[PET-MAD-S 1.6 (machine-learned potential)] rhombohedral Ti2InN (titanium indium nitride) in R3m, no. 160, (11-20) facet, 6.1 Å film: surface energy = 1.99 J/m2
[r2SCAN meta-GGA] cubic Ba3Ta4O12 (barium tantalum oxide) in Im-3m, no. 229, Sb(Ta), 1 in 8 (remark: doubtful): substitution energy = 5.29 eV
[r2SCAN+D3(BJ)] tetragonal CdZnSi2As4 in I-4, no. 82, Hg(Zn), 1 in 8: substitution energy = 0.88 eV
[HSE06 hybrid DFT] B2 IrAl in Pm-3m: density of states within about 0.4 eV of the Fermi level = 0.188 states/eV per atom